DFT results

Q: What does LDA on r²SCAN geometries give for 1/3[2-1-10](0001) slip in OZn in P6_3mc, No. 186 (shuffle set) (remark: not checked against measurements)?
A: The unstable SFE with out-of-plane relaxation only is 1139 mJ/m².

Task: estimate the PBE0-D3(BJ) result for the gas-phase reaction Sc(OEt)3 + H2O → Sc(OH)(OEt)2 + EtOH (remark: not checked against measurements; the saddle lies below the separated products; the reactants first form a complex; the barrier from the reactants' complex may be much higher).
Answer: ΔH‡ (298 K), one step, relative to separated reactants -74.6 kJ mol⁻¹ and activation entropy at 298 K and 1 bar for a single step, relative to separated reactants -174 J/(mol K)

Q: What does harmonic transition-state theory on r²SCAN+rVV10//rev-vdW-DF2 give for the reaction Ti(CH3)Cl2* → TiCl2* + CH3* on Si-terminated C49-TiSi2(021) (axes a < c < b) (remark: the same calculation in rev-vdW-DF2 missed its lab check on barriers; the surface itself rearranges)?
A: The lg(k_fwd/s⁻¹) at 200 °C is 10.4, the lg(k_fwd/s⁻¹) at 300 °C is 10.9 and the lg(k_fwd/s⁻¹) at 400 °C is 11.2.

Q: What does r²SCAN+rVV10 give for the reaction O-H* + Ge2H6 → O-GeH3* + GeH4 on a-SiO2 in the dried state (surface concentration of free OH: 1.4/nm²) with Si sites that are strained and exposed (1.45 nm² supercell) (remark: one patch of a glass that a learned potential made; the slab has a lower form)?
A: The d_TS(H–Ge) of the bond formed in the reaction is 2.15 angstrom, the d_TS(Ge–O) of the bond formed in the reaction is 2.03 angstrom, the O–H separation at the saddle point for the bond that breaks is 1.04 angstrom, the Ge-Ge distance at the transition state, for a bond that the reaction breaks is 2.95 angstrom and the lower limit of the transition-state imaginary frequency is 234 cm^-1.

Q: What does LAK on r²SCAN geometries give for a Ga atom (with a share of the trapped electrons; neighbours O at 1.86, 1.93 and 1.95 Å; nearest metal In at 2.69 Å; 2.95 Å from the defect) at interstitial H (charge -1; as a hydroxyl; nearest metals In at 2.4 Å, In at 2.5 Å, In at 2.9 Å, Ga at 2.9 Å and Ga at 3.3 Å) in amorphous indium gallium zinc oxide with an atomic ratio of In:Ga:Zn = 3:1:1 (remark: such values missed their lab check; a learned potential made the glass; metals trap two of the electrons, and in HSE06 such forms are almost never as stable as charge +1)?
A: The NQCC C_Q for Ga-71 is -12.4 MHz and the EFG asymmetry parameter η is 0.46.

Q: What does scalar-relativistic r²SCAN give for a single gas-phase pair of neutral Br and Ba atoms (different orbitals for different spins, lowest state found) (remark: spin-contaminated, so the true ground state's may differ)?
A: The N↑ − N↓ at 0.7 Å separation is 1, the N↑ − N↓ at 1.1 Å separation is 1 and the N↑ − N↓ at 1.5 Å separation is 1.

Q: What does r²SCAN+rVV10 give for the head-to-tail 90° (101) wall in oIII-phase (Pca21) Hf0.5Zr0.5O2 (a twin that exchanges a and c, by the operation (c,-b,a), cations ordered in planes that alternate along b) (remark: not checked against measurements)?
A: The wall energy is 605 mJ/m², the barrier to translate the whole wall by one step with each O remaining in its original cation tetrahedron is 98.3 mJ/m², the 0 K critical field E_c for uniform domain wall translation without oxygen leaving its cation tetrahedron is 9.2 MV/cm, the ΔP across the domain wall with O confined to its cation tetrahedron is 75.0 μC/cm² and the excess length normal to the domain wall is 3 pm.

Task: estimate the r²SCAN with semicore states result for an O atom (bonded to 2 In and 2 Zn at 1.91 to 2.28 Å) in amorphous indium gallium zinc oxide with an atomic ratio of In:Ga:Zn = 2:1:1 (no defects, quench #1) (remark: such values missed their lab check; a learned potential made the glass; the sign means little, as η is near 1).
Answer: ¹⁷O C_Q 2.18 MHz

Task: estimate the scalar-relativistic r²SCAN result for an isolated pair of neutral F and Ba atoms (lowest electronic state found, spin-unrestricted).
Answer: S² expectation value at an internuclear distance of 1.1 Å 0.75, S² expectation value at an internuclear distance of 1.2 Å 0.75, S² expectation value at an internuclear distance of 1.3 Å 0.75, S² expectation value at an internuclear distance of 1.4 Å 0.75, S² expectation value at an internuclear distance of 1.5 Å 0.75 and S² expectation value at an internuclear distance of 1.6 Å 0.75

Q: What does r²SCAN+rVV10 + harmonic transition-state theory on rescaled r²SCAN geometries and vibrations give for interstitial F (F_i) diffusion in W in Pm-3n, No. 223 (remark: not checked against measurements)?
A: The base-10 logarithm of the diffusivity D (m²/s) at 100 °C is -15.1, the base-10 logarithm of the diffusivity D (m²/s) at 400 °C is -11.4, the base-10 logarithm of the diffusivity D (m²/s) at 800 °C is -9.7, the activation energy for diffusion from the Arrhenius slope at 400 °C is 0.62 eV and the log₁₀[D₀/(m² s⁻¹)] at 400 °C is -6.7.

Q: What does LDA on r²SCAN+rVV10 geometries give for a free-standing (011) film of 8 cation layers cut from polar orthorhombic (Pca21) ZrO2 (polar axis c, 1×2 cell, with 1 × (OH⁻ added on the positive face and H⁺ added on the negative face) per 76 Å² cell) (remark: not checked against measurements; sensitive to the arrangement of H)?
A: The vacuum level on the side the polarization points toward minus that on the opposite side is -0.09 eV.

Task: estimate the transition-state theory on rev-vdW-DF2//r²SCAN+rVV10 result for the reaction MoCl5 → MoCl5* (in which the surface's Si-N bond parts) on amorphous Si3N4 with 4.3×10¹⁴ cm⁻² NH2 and 4.3×10¹⁴ cm⁻² NH (at a gas pressure of 10 Pa, in a 1.16 nm² simulation cell) (remark: this method missed its lab check on sticking probabilities; includes a surface proton's move; its edge-sharing tetrahedra may be unusually reactive; one patch of a glass that a learned potential made; the product can fall back, so it assumes a further step that takes 1 s; the slab has a lower form; with estimated vibrations).
Answer: log10 of the net rate per site in s⁻¹ at 150 °C, ignoring competing reactions -8.8, log10 of the net rate per site in s⁻¹ at 250 °C, ignoring competing reactions -7.1, log10 of the net rate per site in s⁻¹ at 350 °C, ignoring competing reactions -5.9 and log10 of the net rate per site in s⁻¹ at 450 °C, ignoring competing reactions -5.2

Task: estimate the r2SCAN result for an O atom (bonded to 3 In at 2.03 to 2.17 Å) in amorphous In-Zn oxide (In:Zn = 1:1) (defect-free, quenched sample 1) (remark: such values missed their lab check; a learned potential made the glass).
Answer: ¹⁷O C_Q 6.13 MHz and EFG asymmetry parameter η 0.18

Q: What does HSE06-D3(BJ)//r²SCAN+rVV10 with a ωB97M-V cluster correction give for the etch step (*Si)SiCl3 + H(g) → *Si• + SiHCl3(g) (H• breaking the last Si-Si back bond) on Si(111) with one H on each top Si atom (1.15 nm² surface cell) (remark: not checked against measurements)?
A: The reaction energy at infinite separation of both reactants and products is -0.73 eV, the ΔE_rxn (separated reactants → adsorbed products, before desorption) is -1.13 eV and the desorption energy (E_des) of the gas-phase product is 0.40 eV.

Q: What does rev-vdW-DF2//r²SCAN+rVV10 give for the reaction Mn* + 2 Cl* + 2 CH4(g) → Mn vacancy + Mn(CH3)2(g) + 2 HCl(g) at a top Mn atom (originally bonded to 5 Cl) on (10-14)-oriented MnCl2 surface (1.58 nm² surface cell) (remark: r2SCAN+rVV10 missed its lab check on which materials etch)?
A: The overall reaction energy, normalized per atom removed is 6.63 eV.

Task: estimate the r2SCAN result for an In atom (neighbours O at 2.11, 2.12, 2.14, 2.26, 2.32 and 2.38 Å; H at 2.20 Å; nearest metal In at 3.24 Å; 2.2 Å from the defect) at interstitial H (charge 0; as H on metal; nearest metals In at 2.2 Å, In at 2.6 Å, Ga at 2.6 Å, In at 2.7 Å and In at 3.0 Å) in amorphous In-Ga-Zn oxide (In:Ga:Zn = 4:1:1) (remark: a learned potential made the glass; the structure isn't a minimum in HSE06; this form is never the stable one in HSE06).
Answer: local s spin magnetization inside the PAW sphere -0.013 electrons, n_p↑ − n_p↓ within the atomic PAW sphere -0.004 electrons and atomic d spin population ρ_d within the PAW radius 0.011 electrons

Task: estimate the r²SCAN+rVV10 result for CH2 on clean Ir(111) (molecularly adsorbed at 0.98 per nm²) (remark: at best metastable, as a reacted form is lower in r2SCAN+rVV10).
Answer: deformation energy of the surface 0.19 eV, adsorbate preparation energy 0.23 eV, interaction energy of the deformed adsorbate and surface -4.68 eV, dispersion component of the adsorption energy from the nonlocal correlation functional -0.18 eV, ZPE change on adsorption 0.19 eV and highest-frequency harmonic mode of the adsorbate 3054 cm^-1

Task: estimate the r²SCAN on r²SCAN+rVV10 geometries result for a Si atom (in C4H12NSi; bonded to 2 H and N, and to O of the surface) of the adsorbed product of the step O-H* + SiH2(NEt2)2 → O-SiH2(NEt2)* + HNEt2 on surface-hydroxylated (0001) α-Al2O3 (areal density of bridging OH = 15.3 nm⁻²) (coverage = 0.73/nm2) (remark: the product may have lower forms).
Answer: atoms-in-molecules (AIM) charge on Si in the ground state 2.92 e, Bader atomic charge q(Si) in the core-hole final state, hole charge counted 2.56 e and gain in QTAIM electron population of the adsorbate due to the core hole (exaggerates the charge transfer) 0.28

Q: What does PBEsol ΔSCF on HSE06 geometries give for the mean line of the regular O atoms inside the amorphous ZrO2 in a stack of ZrO2/SiO2 on a (001)-oriented silicon substrate (remark: one small model of the interface; includes this model's interface dipole)?
A: The O 1s core-electron binding energy (CEBE) from the Si VBM, anchored to one measured line is 530.91 eV.

Task: estimate the LDA result for the perovskite phase of SrTiO3 (single-domain P-1 phase at 0 K, (111) thin film with -2% in-plane biaxial strain, axes a_pc ≤ b_pc ≤ c_pc, strain held fixed) (remark: the same calculation in r2SCAN+rVV10 missed its lab check; functionals disagree over twofold along one direction; omits the quantum motion that keeps real SrTiO3 non-polar).
Answer: average total (electronic + ionic) dielectric constant 190, static dielectric constant ε_s normal to the film plane 223, static dielectric constant ε_0 in the a direction 194, static ε_r along b 195 and static dielectric constant along c 181

Task: estimate the LAK on r²SCAN geometries result for β-Ga2O3 (C2/m) with Zr on 1.67% of the Ga sites (6.3×10²⁰ cm⁻³) (periodic array of neutral dopants, site beside 6 O, at the undoped r2SCAN lattice, no spin-orbit coupling) (remark: not checked against measurements).
Answer: band velocity renormalization v/v_undoped at the Fermi surface (corrected for Brillouin-zone folding) 0.98, spectral weight retained by the unfolded band at E_F 98 %, zirconium admixture in the band at the Fermi energy 0.7 % and percentage contribution of the replaced atom to the undoped band at the Fermi level 0.9 %

Task: estimate the ωB97M-V//ωB97X-D3(BJ) result for the gas-phase EI fragmentation pathway CoOCl2 + e⁻ → CoOCl + Cl⁺ + 2e⁻ (remark: not checked against measurements; the double hybrid and the other functionals disagree).
Answer: thermochemical threshold at 0 K 14.58 eV

Task: estimate the HSE06 result for V_O near the interfaces of a HfO2/SiO2 bilayer on Si(001) (0.1 Å into the amorphous SiO2 from interface 2, the first interface of SiO2 with HfO2, at a site bonded to 2 Hf + 1 Si) (remark: one site in one model).
Answer: net spin moment of the cell at charge +2 0.00 μB and closest Hf–Hf distance across the vacancy at charge +2 3.80 angstrom

Task: estimate the r2SCAN result for an N vacancy near the interface of Si2N2O on Si(001) (2.6 Å into the amorphous Si2N2O from interface 2, at a site bonded to 3 Si) (remark: one site in one model; the defect moves or rebonds away from this site; a lower state of another sort isn't counted; the same calculation in HSE06 missed its lab check).
Answer: defect effective U parameter centered on charge state 0 0.58 eV

Task: estimate the r²SCAN+rVV10 result for a slab model of the orthorhombic Pca21 Hf0.5Zr0.5O2 (110) surface (free-standing, 8 cation layers) (P ∥ c, alt. Hf/Zr planes, O swapped for 2 Cl on both sides, 1× per side per 37 Å²) (remark: not checked against measurements).
Answer: ECoN in cation layer 1 from the surface (mean of both sides) 5.8, ECoN in cation layer 2 from the surface (mean of both sides) 6.2, ECoN in cation layer 3 from the surface (mean of both sides) 6.8 and ECoN in cation layer 4 from the surface (mean of both sides) 6.7

Q: What does a mean-field microkinetic model on optB88-vdW//rev-vdW-DF2 (worse than guessing on published processes) give for thermal ALD of CuAl2 on Al-terminated θ-CuAl2(001) from Cu(dmap)2, then Al(CH3)3, then H2 (doses: 10 Pa for 2 s then 100 Pa for 10 s then 100 Pa for 10 s, with 5 s purges, dmap: 1-dimethylamino-2-propoxide) (remark: this model missed its lab check; the precursor already loosens a ligand as it lands; the model has no sink for the precursor's carbon, so any that stays limits growth; saturation is unsure, as dense layers rebuild the surface; no growth of CuAl2, with solid C favoured; that may be false, as this functional puts deposition too far uphill; not yet steady; a gap in growth may be false, as a full layer can jam in the model)?
A: The net Al gain per ALD cycle at a substrate temperature of 200 °C is 0.00 atoms/nm² and the net Cu gain per ALD cycle at a substrate temperature of 200 °C is 0.022 atoms/nm².

Q: What does r²SCAN on r²SCAN+rVV10 geometries give for an F atom (bonded to Mo; 4.3 Å above the adsorbate-free surface's top heavy atom; one of 2 alike) of intact adsorbed MoF6 on bare, unpassivated NiSi(010) (space group No. 62, Pnma setting, b shortest) (coverage = 0.89/nm2) (remark: the thin slab distorts; the surface is metastable, as it has a lower form; partly dissociated, with a bond stretched by over 18%; at best metastable, as a reacted form is lower; a charge-transfer final state, so the main line may lie higher)?
A: The Bader atomic charge q(F) in the core-hole final state, hole charge counted is 0.03 e and the gain in QTAIM electron population of the adsorbate due to the core hole (exaggerates the charge transfer) is 0.74.

Q: What does ωB97X-D3(BJ) give for the transition state of the gas-phase oxidative addition RhCl(CO)2 + CH3OH → RhH(CH3O)Cl(CO)2 (singlet path)?
A: The magnitude of the imaginary vibrational frequency is 1003 cm^-1 and the net Hirshfeld charge on the first reactant moiety is 0.16 e.

Q: What does LDA give for Hf0.5Zr0.5O2, tetragonal, S.G. P42/nmc, cation sites 6.25% Al and 6.25% Ta (0 GPa, Hf14Zr14Al2Ta2O64 quasirandom supercell, single configuration) (remark: not checked against measurements; the tetragonal cell is distorted, and is tetragonal only on average)?
A: The pseudocubic lattice parameter, shortest axis is 4.999 angstrom, the median of the three pseudocubic lattice parameters is 5.005 angstrom and the length of the longest pseudocubic cell edge is 5.134 angstrom.

Task: estimate the r²SCAN on r²SCAN+rVV10 geometries result for an F atom (bonded to Ge, and to Cu of the surface; F-Ge 1.97 Å, F-surface Cu 2.01 Å; one of 2 alike) of intact adsorbed GeF4 on bare Cu(111) (coverage 1.14 per nm²) (remark: at best metastable, as a reacted form is lower).
Answer: atoms-in-molecules (AIM) charge on F in the ground state -0.73 e, Bader atomic charge q(F) in the core-hole final state, hole charge counted -0.05 e and gain in QTAIM electron population of the adsorbate due to the core hole (exaggerates the charge transfer) 0.50

Q: What does r2SCAN give for Si3Ge (P-4m2) with As on 2.08% of the Ge sites (2.5×10²⁰ cm⁻³) (ordered alloy, periodic array of neutral dopants, at the undoped r2SCAN lattice, no spin-orbit coupling) (remark: the same calculation in HSE06 missed its lab check)?
A: The theoretical doping-induced band gap change between the host-like band edges is -0.037 eV.

Q: What does PBEsol give for 6-atom Ti nucleus on a Ta(110) substrate (lowest-energy geometry found, no chemical reaction with the support) (remark: the same calculation in r2SCAN+rVV10 missed its lab check)?
A: The cluster binding energy per atom vs. separated adatoms on the surface (positive = bound) is 0.45 eV, the reaction energy for cluster(N) → cluster(N−1) + isolated adatom, all adsorbed is 0.42 eV, the formation energy per atom relative to the bulk metal is 0.05 eV, the energy released per atom on forming the adsorbed cluster from free gas-phase atoms (positive if exothermic) is 5.78 eV, the energy to split into supported clusters of 4 and 2 atoms is 0.60 eV and the energy to split into supported clusters of 3 and 3 atoms is 0.56 eV.